Simulation summary

* trigonal InBi₄Se₇ [P3̄m1]: optB86b-vdW (remark: doubtful: the average over energy may be far from the value at the Fermi level itself, and can even change the other way) density of states within about 0.4 eV of the Fermi energy 0.242 states/eV per atom
* triclinic Zr₂NiSi [P1̄]: DFT-r2SCAN density of states within about 0.4 eV of the Fermi energy 0.820 states/eV per atom, energy relative to the Pmma ordering -38.86 meV per atom
* monoclinic Ta₃Pt₂Ni [P2₁/m], at the lattice parameters of Zr₃Pt₂Ni: DFT-HSE06 density of states within about 0.4 eV of the Fermi energy 0.472 states/eV per atom
* orthorhombic Ca₂CoCuO₄ [Immm], Immm-type order, 100% pairs of dissimilar atoms: HSEsol density of states within about 0.4 eV of the Fermi energy 0.069 states/eV per atom, spin polarization near the Fermi level -97.45 %, largest atomic spin magnetic moment 2.576 μ_B
* trigonal NbWCo₁₀ [P312], pressure: 1.5 GPa: DFT-r2SCAN density of states within about 0.4 eV of the Fermi energy 1.009 states/eV per atom, spin polarization near the Fermi level -56.82 %, largest atomic spin magnetic moment 1.627 μ_B
* orthorhombic VAg₂ [Cmcm]: BEEF-vdW density of states within about 0.4 eV of the Fermi energy 0.836 states/eV per atom, largest atomic spin magnetic moment 2.270 μ_B
* Sr4Au2O [P21/m], on the lattice of Ba4Au2O: vdW-DF-C09 density of states within about 0.4 eV of the Fermi energy 0.457 states/eV per atom
* trigonal Ti₂SiMoC₄ [P3m1], (0001) biaxial strain, ε = -2%: DFT-HSE06 density of states within about 0.4 eV of the Fermi energy 0.246 states/eV per atom
* trigonal Nb₄MoSi₃C₈ [P3m1], (0001) biaxial strain, ε = -1.6%: SOGGA density of states within about 0.4 eV of the Fermi energy 0.463 states/eV per atom
* tetragonal Zr₈C₄O [P4̄m2], (001) biaxial strain, ε = +1%: WC density of states within about 0.4 eV of the Fermi energy 0.555 states/eV per atom
* orthorhombic Nb₆Mo₅Pt [Immm]: SOGGA11 density of states within about 0.4 eV of the Fermi energy 0.599 states/eV per atom
* tetragonal ordered Hf₀.₈Zr₀.₂Mn [P4/mmm], non-spin-polarized: v2-sregTM density of states within about 0.4 eV of the Fermi energy 1.496 states/eV per atom
* Co3RuPtNi3 [Fmmm]: DFT-PBEsol density of states within about 0.4 eV of the Fermi energy 1.398 states/eV per atom, spin polarization near the Fermi level -26.27 %, largest atomic spin magnetic moment 1.579 μ_B
* tetragonal ScNiNS [P4/mmm]: r2SCAN-L (remark: doubtful: a missing or small moment may come from starting with too little spin, or none) density of states within about 0.4 eV of the Fermi energy 0.433 states/eV per atom
* anticotunnite Mg₂Ge, (001) biaxial strain, ε = +1.6%: TASK density of states within about 0.4 eV of the Fermi energy 0.067 states/eV per atom
* tetragonal Ti₈CoPd₃ [P4/mmm]: DFT-PBEsol density of states within about 0.4 eV of the Fermi energy 0.826 states/eV per atom, largest atomic spin magnetic moment 0.000 μ_B, spin polarization near the Fermi level -0.67 %
* tetragonal Ru₂CoNiAl₄ [I4̄m2]: DFT-r2SCAN density of states within about 0.4 eV of the Fermi energy 0.419 states/eV per atom, E_rel (reference: P4/mmm ordering, 100% unlike pairs) 22.61 meV per atom
* orthorhombic MgIr₂C₆ [Cmmm]: DFT-PBEsol density of states within about 0.4 eV of the Fermi energy 0.588 states/eV per atom
* TiW [I41/amd]: r2SCAN+rVV10 density of states within about 0.4 eV of the Fermi energy 1.338 states/eV per atom
* hexagonal ordered In₀.₇₅Al₀.₂₅B₂ [P6/mmm]: DFT-PBEsol density of states within about 0.4 eV of the Fermi energy 0.288 states/eV per atom
* rhombohedral GeSi₃C₃ [R3m]: GFN1-xTB (tight binding) density of states within about 0.4 eV of the Fermi energy 0.207 states/eV per atom
* trigonal TaMo₂Si₃C₆ [P3m1]: SCAN+rVV10 density of states within about 0.4 eV of the Fermi energy 0.298 states/eV per atom
* monoclinic ordered Hf₀.₂₅Zr₀.₂₅Ti₀.₅Te₂ [P2/m]: r2SCAN+D3(BJ) density of states within about 0.4 eV of the Fermi energy 0.383 states/eV per atom
* orthorhombic Co₃GeSi [Cmcm], FM: DFT (LDA) density of states within about 0.4 eV of the Fermi energy 0.853 states/eV per atom, spin polarization near the Fermi level -14.20 %, largest atomic spin magnetic moment 0.425 μ_B